Computed values

| Compound | Symmetry | Theory | Result |
|---|---|---|---|
| Ta2CuSe5 | No. 63 | r2SCAN+rVV10 | states at the Fermi level per eV per atom of its element (Cu 3d) 0.12; states at the Fermi level per eV per atom of its element (Ta 5d) 1.20; states at the Fermi level per eV per atom of its element (Se 4p) 0.21 |
| CuPd2Te4 | C2/m | r²SCAN | states at the Fermi level per eV per atom of its element (Cu 3d) 0.17; states at the Fermi level per eV per atom of its element (Pd 4d) 0.43; states at the Fermi level per eV per atom of its element (Te 5s) 0.036; states at the Fermi level per eV per atom of its element (Te 5p) 0.64 |
| Al2Ga2Hf3 | No. 71 | r²SCAN | states at the Fermi level per eV per atom of its element (Hf 5d) 0.48; states at the Fermi level per eV per atom of its element (Ga 4s) 0.010; states at the Fermi level per eV per atom of its element (Ga 4p) 0.11; states at the Fermi level per eV per atom of its element (Al 3p) 0.097 |
| PdRh5Ti6 | No. 71 | r²SCAN | states at the Fermi level per eV per atom of its element (Ti 3d) 1.29; states at the Fermi level per eV per atom of its element (Rh 4d) 0.43; states at the Fermi level per eV per atom of its element (Pd 4d) 0.37 |
| Y4PdC2 | Cmcm | r²SCAN | states at the Fermi level per eV per atom of its element (Y 4d) 0.74; states at the Fermi level per eV per atom of its element (Pd 4d) 0.088; states at the Fermi level per eV per atom of its element (C 2p) 0.22 |
| Sc2ON | No. 15 | r²SCAN | states at the Fermi level per eV per atom of its element (Sc 3d) 0.44; states at the Fermi level per eV per atom of its element (O 2p) 0.047; states at the Fermi level per eV per atom of its element (N 2p) 0.046 |
| AgCo3Sc4 | No. 123 | r²SCAN | states at the Fermi level per eV per atom of its element (Sc 3d) 0.38; states at the Fermi level per eV per atom of its element (Co 3d) 0.14; states at the Fermi level per eV per atom of its element (Ag 4d) 0.041 |
| ScY2As2 | No. 127 | r²SCAN | states at the Fermi level per eV per atom of its element (Y 4d) 0.86; states at the Fermi level per eV per atom of its element (Sc 3d) 1.38; states at the Fermi level per eV per atom of its element (As 4s) 0.006; states at the Fermi level per eV per atom of its element (As 4p) 0.057 |